{"formula": "HfSnSi2O8", "sg": "Immm", "xc": "SevenNet-0 (machine-learned potential)", "ΔEf [eV per atom]": -2.49}